GaNi2O7Sr2Y (Ima2) | r2SCAN+U | number of electrons in occupied 4p states per Ga atom 0.8 | barycentre of the filled part of the Ga 4p band referenced to the valence band edge E_v -4.53 eV | number of electrons in occupied 2p states per O atom 5.2 | barycentre of the filled part of the O 2p band referenced to the valence band edge E_v -3.10 eV
Au2Ba3Sb2 (C2/m) | r2SCAN+rVV10 | number of electrons in occupied 5p states per Sb atom 4.4 | band center ε_5p − E_F of occupied Sb states -2.22 eV